According to r²SCAN, LaPtAl2 (#63) has a magnetic moment of 0.00 μB/atom.

According to r²SCAN, AgMgAlF6 (#74) has a magnetic moment of 0.00 μB/atom.

According to r²SCAN, YOBr (#59) has a magnetic moment of 0.00 μB/atom.

At the rev-vdW-DF2 level, PdGeI6 (#148) shows a magnetic moment of 0.00 μB/atom.

According to r²SCAN, CaAg2Fe2S5 (#36) has a magnetic moment of 0.00 μB/atom.

According to r2SCANh, CdGeO3 ilmenite (R-3) has a magnetic moment of 0.00 μB/atom.

According to HSEsol, Ge3Te2S4 (Fdd2) has a magnetic moment of 0.00 μB/atom.

At the HSE06 level, Na2TiN2 (#129) shows a magnetic moment of 0.00 μB/atom.

At the PBE level, inverse spinel Co2TiO4 (#74) shows a magnetic moment of 0.03 μB/atom.

At the r²SCAN level, ThOs2O6 (#11) shows a magnetic moment of 0.00 μB/atom.

At the r2SCAN+U level, Bi2ZnFeO6 (#6) shows a magnetic moment of 0.00 μB/atom.

At the r²SCAN level, YNi2B3 (#139) (remark: the magnetic order is undecided) shows a magnetic moment of 0.00 μB/atom.

According to r2SCAN+rVV10, FeAlO2(OH)2 (#6) has a magnetic moment of 0.00 μB/atom.

According to r²SCAN, LaTh6Au3 (#186) has a magnetic moment of 0.00 μB/atom.

According to r²SCAN, Fe5CoGe6 (P2/m) has a magnetic moment of 0.00 μB/atom.

According to r²SCAN, La4Pd5Bi4 (#215) has a magnetic moment of 0.00 μB/atom.